Task: estimate the r²SCAN result for interstitial F in MoP [P-6m2] (most stable site, F next to 3 Mo and 6 P).
Answer: minimum F-Mo distance 2.06 angstrom, minimum F-P distance 2.56 angstrom and d(F–nearest ideal Mo site) 1.87 angstrom